First-principles data

| crystal | space group | case | functional | remark | result |
|---|---|---|---|---|---|
| Ta2O5 | Cmmm | Ti_Ta, 1 in 8 | PBE | doubtful | net spin moment of the cell 0.000 μB; largest spin moment on one atom 0.000 μB |
| ordered Mg0.75Zn0.25S | P-6m2 | In_Zn, 1 in 4 | HSEsol | doubtful | net spin moment of the cell 0.500 μB; largest spin moment on one atom 0.174 μB |
| AlGaB3N5 | R3m | Sn_Al, 1 in 4 | PBEsol | doubtful: the moment doesn't fit the electron count, so bands are partly filled on this k-mesh | net spin moment of the cell 0.627 μB; largest spin moment on one atom 0.122 μB |
| CdI2-type MgBr2 | P-3m1 | Se_Br, under -0.5% of biaxial strain in the (0001) plane, 1 in 18 | PBE+D3(BJ) | - | net spin moment of the cell 0.999 μB; largest spin moment on one atom 0.452 μB |
| antifluorite Li2Se | - | As_Se, 1 in 16 | PW91 | - | net spin moment of the cell 1 μB; largest spin moment on one atom 0.212 μB |
| BiAgCs2F6 | Fm-3m | neutral V_Cs, 30-atom cell | HSE06 | doubtful | net spin moment of the cell 0.250 μB; largest spin moment on one atom 0.091 μB |
| Fe5MnSe6 | P-3m1 | Sb_Se (site 2 of 3), 1 in 18 | HSE06 | - | net spin moment of the cell 34 μB; largest spin moment on one atom 4.099 μB |
| MoSe2 | - | Nb_Mo in a sheet, 14.3% Nb | WC | doubtful | net spin moment of the cell 0.185 μB; largest spin moment on one atom 0.039 μB |
| Sc2YN3 | P4/mmm | neutral V_Y, 48-atom cell | LDA | doubtful | net spin moment of the cell 0.478 μB; largest spin moment on one atom 0.067 μB |
| beta-Si3N4 | P6_3/m | Ga_Si, 1 in 12 | PBEsol | doubtful: the moment doesn't fit the electron count, so bands are partly filled on this k-mesh | net spin moment of the cell 0.729 μB; largest spin moment on one atom 0.138 μB |
| AlCl3 | C2/m | Zn_Al, under -1.5% of biaxial strain in the (001) plane, 25% Zn | PBEsol0 | - | net spin moment of the cell 1 μB; largest spin moment on one atom 0.147 μB |
| BaSb2O6 | P-31m | neutral Sb_i, 27-atom cell | PBE | - | net spin moment of the cell 1 μB; largest spin moment on one atom 0.255 μB |
| rhombohedral Cr2S3 | R-3 | Br_S, 1 in 18 | PBEsol | doubtful: the moment doesn't fit the electron count, so bands are partly filled on this k-mesh | net spin moment of the cell 0.798 μB; largest spin moment on one atom 2.731 μB |
| AlGaIn3Sb5 | R3m | Hf_In (site 2 of 3), 1 in 12 | r²SCAN+rVV10 | doubtful: the moment doesn't fit the electron count, so bands are partly filled on this k-mesh | net spin moment of the cell 0.778 μB; largest spin moment on one atom 0.289 μB |
| SiO2 | P6_322 | Ag_Si, 1 in 12 | r²SCAN | - | net spin moment of the cell 3 μB |
| SnGeSe4 | - | In substituting for Ge in a sheet, 16.7% In | LDA | doubtful: the moment doesn't fit the electron count, so bands are partly filled on this k-mesh | net spin moment of the cell 0.516 μB; largest spin moment on one atom 0.040 μB |
| SrPbTi2O6 | Pmm2 | N substituting for O (site 4 of 4), 8.33% N | PBE | - | net spin moment of the cell 1 μB; largest spin moment on one atom 0.530 μB |
| SnZrSr2O6 | I4/m | neutral Sr_Zr, 40-atom cell | PBE | - | net spin moment of the cell 2.001 μB; largest spin moment on one atom 0.217 μB |
| Ba3Hf2SnO9 | P4/mmm | N substituting for O (site 2 of 4), 11.1% N | LDA | - | net spin moment of the cell 1 μB; largest spin moment on one atom 0.537 μB |
| ordered Ge0.5Si0.5O2 | P-42_1m | N_O (next to 2 Ge and 1 Si), 3.12% N | PBEsol | - | net spin moment of the cell 1 μB |
| NaLiNb2O6 | R3 | neutral Li-on-Nb antisite (site 1 of 2), 40-atom cell | vdW-DF-cx | - | net spin moment of the cell 4 μB; largest spin moment on one atom 0.744 μB |
| GeSi3O8 | Immm | Fe substituting for Si (site 1 of 2), 1 in 9 | PBEsol | - | net spin moment of the cell 2 μB; largest spin moment on one atom 1.572 μB |
| Ba2HfZrO6 | P4/mmm | neutral Hf-on-Ba antisite, 30-atom cell | PBE | doubtful: the moment doesn't fit the electron count, so bands are partly filled on this k-mesh | net spin moment of the cell 1 μB; largest spin moment on one atom 0.676 μB |
| 1T-HfS2 | P-3m1 | neutral H_i, under +3% of biaxial strain in the (0001) plane, 27-atom cell | PBE+D3(BJ) | doubtful | net spin moment of the cell 0.966 μB |